{"formula": "PtPd2Ni3Si3", "sg": "Pm", "xc": "DFT-PBE", "density of states within about 0.2 eV of the Fermi energy [states/eV per atom]": 0.240}
{"formula": "CdMg3S2Se2", "sg": "P3m1", "case": "P = 8 GPa", "xc": "RPBE", "stiffness matrix element C33 [GPa]": 93.56, "stiffness matrix element C44 [GPa]": 10.31}
{"formula": "HgInGaTe4", "sg": "Aem2", "xc": "DFT-PBEsol", "remark": "doubtful: the gap is so narrow that the bands may be inverted", "hole effective mass (harmonic mean over directions) [m₀]": 0.420}
{"formula": "tetragonal PbTiO3", "case": "biaxial ε∥ = -2.4%, (001) plane", "xc": "DFT-PBEsol", "static k value": 37, "experiment": "unstrained PbTiO3 (tetragonal perovskite, P4mm): static permittivity 200 (298 K)"}